According to WC, Hg₃Te₂F₂ [I2₁3, cubic] (remark: doubtful: it includes the strain energy of another functional's geometry) has a heat of formation of -0.71 eV per atom.

At the r²SCAN+D4 level, BaSrB₂O₅ [P1, triclinic] (remark: doubtful: it includes the strain energy of another functional's geometry) shows a heat of formation of -3.03 eV per atom.

According to DFT (PBEsol), Ba₂Cu [P3̄m1, trigonal] has a heat of formation of 0.08 eV per atom.

According to DFT (PBEsol), AgNa2LaI6 [R3] has a heat of formation of -1.29 eV per atom.

At the DFT (PBEsol) level, RbCsS [F4̄3m, cubic] shows a heat of formation of -1.05 eV per atom.

At the hybrid DFT (HSE06) level, Cu3PtCd8 [Pm-3m] shows a heat of formation of 0.00 eV per atom.

According to PBEsol+D3(BJ), Rb₂Li₂TeSe [Imma, orthorhombic] has a heat of formation of -1.26 eV per atom.

According to DFT (r2SCAN), SrAgIn [Imm2, orthorhombic] has a heat of formation of -0.46 eV per atom.

According to SG4, Sc2InF7 [Cmmm] (remark: doubtful: it includes the strain energy of another functional's geometry) has a heat of formation of -3.38 eV per atom.

At the PET-OMAD-S (machine-learned potential) level, In₂B₂AsSb₃ [Pmm2, orthorhombic] shows a heat of formation of 0.33 eV per atom.

At the PET-MAD-S 1.6 (machine-learned potential) level, SbGa3Se4TeS [Cm] shows a heat of formation of -0.49 eV per atom.

At the vdW-DF3-opt2 level, CsAgS [P63/mmc] shows a heat of formation of -0.77 eV per atom.